With rev-vdW-DF2, we obtain for one Mg atom replacing one Si atom 0.4 Å under the Si-terminated (021) face of ZrSi₂ (axes c < a < b) a signed vertical distance of Mg above the clean slab's top atoms of 0.01 Å, a distance of Mg from the ideal lattice position of 0.47 Å, a shortest Mg–Si distance of 2.81 Å, a shortest Mg–Zr distance of 3.04 Å, a net Bader charge of Mg of 1.00 e and a maximum host-atom displacement of 0.14 Å. With rev-vdW-DF2, we obtain for Mg in place of one Si atom 4.6 Å below the Si/Ti-terminated C54-TiSi2(131) surface (axes a < b < c) a signed vertical distance of Mg above the clean slab's top atoms of -4.54 Å, a distance of Mg from the ideal lattice position of 0.04 Å, a shortest Mg–Si distance of 2.61 Å, a shortest Mg–Ti distance of 2.65 Å, a net Bader charge of Mg of 1.43 e and a maximum host-atom displacement of 0.18 Å.